Computed values

Crystal & Space group & System & Functional & Remark & Result \\
\hline
monoclinic HfO$_{2}$ & #14 & phosphorus at the hafnium position, charge state -1, P relaxed off-center & HSE06 hybrid DFT & - & distance from P to O (the 7th nearest O among the neighbors of P and of its starting site) 2.81 Å; stretching force constant between P and O (the 7th nearest O among the neighbors of P and of its starting site) -0.4 eV/Å² \\
the gas-phase reaction PH2(OEt) → PH + EtOH & - & - & ωB97M(2)//PBE0-D3(BJ) & not checked against measurements & reaction enthalpy at 298 K 224.9 kJ/mol \\
wurtzite GaN & P63mc & B on Ga's site next to interstitial H, charge +1, Cs symmetry, local vibrational mode: the 4th highest of 13, a bend or wag of H across its bond to N & r2SCAN meta-GGA & - & isotope shift of the harmonic wavenumber (¹⁰B in place of ¹¹B at the defect's B) 2.8 cm-1 \\
Ru$_{2}$Si & #62 & single Ru self-diffusion hop by the vacancy mechanism, 2.73 Å hop, Δr = (0.15, 0, -0.35) in fractional coordinates, Ru 4c site (NN Si, 2.45 Å) → Ru 4c site (NN Si, 2.44 Å) & r2SCAN + a wind-force scattering model & this method missed its lab check; the calculated sign isn't robust; its sign is often wrong in transition metals & electron-wind coefficient K, the wind's effective charge times the resistivity (negative if pushed along the electron flow) (current along the jump) -34 μΩ cm; electron-wind coefficient K, the wind's effective charge times the resistivity (negative if pushed along the electron flow) (current along c) -54 μΩ cm \\
a-InGaZnO$_{4}$ (low density, 5.24 g/cc) & - & Ga atom (bonded to 4 O; 2.98 Å from the defect) at interstitial H (charge +1; as a hydroxyl; nearest metals Ga at 2.5 Å, Zn at 2.7 Å, In at 2.9 Å, Ga at 3.0 Å and In at 3.0 Å) & HSE06 on r2SCAN geometries & such values missed their lab check; a learned potential made the glass & quadrupole coupling C_Q of ⁷¹Ga -22.9 MHz \\
aqueous [MoCl2(OH)2(H2O)2]⁻ & - & octahedral, quartet & B3LYP-D4/C-PCM with 12 explicit outer waters & - & mean bond length from Mo to Cl 2.484 Å; mean bond length from Mo to hydroxide 2.085 Å; mean bond length from Mo to water 2.222 Å; number of hydrogen bonds donated to the outer waters 5; number of hydrogen bonds accepted from the outer waters 6 \\
adsorbate-free Si(100) with buckled Si-Si dimers in a p(2×2) arrangement & - & Cl atom (bonded to Si of the surface; one of 2 alike) of intact adsorbed InCl3, θ = 0.85 nm⁻² & PBEsol ΔSCF on r2SCAN+rVV10 geometries & not checked against measurements; partly dissociated, with a bond stretched by over 18%; at best metastable, as a reacted form is lower & core-level Cl 2p3/2 binding-energy shift (relative to Cl bonded to In in gaseous InCl3) -1.90 eV \\
AlN (wurtzite), Ca content 16.7% and Zr content 16.7% of cation sites & - & (0001) epitaxial film, +1% biaxial strain, alloy modeled by one Al$_{32}$Ca$_{8}$Zr$_{8}$N$_{48}$ SQS & r2SCAN+rVV10 & - & effective coordination number of N 3.5; mean bond length of N 1.956 Å \\
the reaction RhCl(CO)2* → RhCl(CO)* + CO* on Rh(111) precovered with 9.9 Si per nm² & - & 1.01 nm² cell & harmonic transition-state theory on RPBE//rev-vdW-DF2 & may be too fast, as any rise to the separated fragments isn't counted & log10 of the reaction probability per collision from the gas (300 °C) 0.0 \\
clean monoclinic ZrO$_{2}$(-111) surface & - & N atom (bonded to 2 C and Hf, and to Zr of the surface; one of 2 alike) of intact adsorbed HfCp(NMe2)3, θ = 0.75 nm⁻² & r2SCAN+rVV10 & - & shortest bond length N-C 1.46 Å; longest bond length N-C 1.47 Å; bond length N-Hf 2.29 Å; bond length N-Zr (to the surface) 2.33 Å; height above the adsorbate-free surface's top heavy atom 1.4 Å \\
S substituting for Mo at the coincidence interface of tetragonal MoSi2(110) with Ti-terminated TiN(111) & - & one solute atom per 0.71 nm², matched at 4:9 surface cells, rotated by 0.1°, TiN strained by 0.9% and 0.6% & RPBE & not checked against measurements; an idealized interface, with no sites tried inside the TiN & segregation energy from a substitutional site in bulk MoSi2 (negative if bound) (most stable site) -3.12 eV \\
splitting of chemisorbed CH$_{3}$CCH into adsorbed CH$_{2}$CCH and a hydrogen adatom on Al-terminated RuAl(100) & - & - & harmonic transition-state theory on optB88-vdW//rev-vdW-DF2 & the same calculation in rev-vdW-DF2 missed its lab check on barriers; the program warned about an electronic state & log10 of the forward rate constant in s⁻¹ (200 °C) -1.8; log10 of the forward rate constant in s⁻¹ (300 °C) 0.7; log10 of the forward rate constant in s⁻¹ (400 °C) 2.5 \\
step Al(N(CH$_{3}$)$_{2}$)L* → AlL* + N(CH$_{3}$)$_{2}$* (L = N,N'-dimethylacetamidinate) on Al/Ir-terminated IrAl(110) & - & Me-amd: N,N'-dimethylacetamidinate & rev-vdW-DF2 & - & Al-N distance in the transition state (breaking bond) 3.00 Å; magnitude of the transition state's imaginary frequency (rigid slab) 83 cm-1; net Bader charge on the adsorbate in the transition state 0.61 e; zero-point correction to the forward barrier -0.05 eV \\
BaZn2 & C2/c & r2SCAN structure, axes c < b < a & HSE06 + Boltzmann transport with a constant mean free path & the same calculation in r2SCAN missed its lab check; in the main functional it relaxed into a higher symmetry; the mean Hall coefficient's sign depends on the scattering that is assumed & apparent carrier density from the size of the mean Hall coefficient at 295 K 1.27 ×10²² cm⁻³; Hall mobility at 295 K per nm of mean free path 2.32 cm²/(V s) \\
surface reaction WOCl$_{4}$* + H* → WOCl$_{3}$* + HCl* on the Si-terminated (112) surface of tetragonal WSi$_{2}$ & - & - & harmonic transition-state theory on optB88-vdW//rev-vdW-DF2 & the same calculation in rev-vdW-DF2 missed its lab check on barriers; the saddle is only one stage's, and another may be higher; a lower path, on which other bonds change too, may exist; the barrier may be far too high, as the path may not begin at the reactant's lowest pose; DFT didn't follow the whole path & log10 of the forward rate constant in s⁻¹ (200 °C, per site at unit coverages) -8.1; log10 of the forward rate constant in s⁻¹ (300 °C, per site at unit coverages) -4.4; log10 of the forward rate constant in s⁻¹ (400 °C, per site at unit coverages) -1.8 \\
TaN & P-6m2 & free-standing 0.43 nm diameter [2-1-10] nanowire, 4 atoms per repeat, as Ta2N2 & r2SCAN meta-GGA & magnetic here, unlike the bulk, perhaps spuriously & largest atomic magnetic moment 0.17 μB; lowest atomic magnetic moment (negative if opposed to the largest) -0.13 μB; net sum of the atomic magnetic moments (per 4-atom cell) 0.02 μB \\